{"compound": "gallium vanadium oxide (GaV2O5)", "space_group": "C2/c, monoclinic", "method": "r2SCAN+U", "average on-site force constant of Ga [N/m]": 401, "average on-site force constant of V [N/m]": 297, "average on-site force constant of O [N/m]": 245}
{"compound": "LiSCN", "space_group": "Pnma, orthorhombic", "method": "r2SCAN+rVV10", "average on-site force constant of Li [N/m]": 33, "average on-site force constant of C [N/m]": 750, "average on-site force constant of N [N/m]": 580, "average on-site force constant of S [N/m]": 234}
{"compound": "T′-La2CuO4", "method": "r2SCAN", "average on-site force constant of La [N/m]": 212, "average on-site force constant of Cu [N/m]": 162, "average on-site force constant of O [N/m]": 126}
{"compound": "SnGe4O9", "space_group": "C2, monoclinic", "method": "r2SCAN", "average on-site force constant of Sn [N/m]": 96, "average on-site force constant of Ge [N/m]": 528, "average on-site force constant of O [N/m]": 279}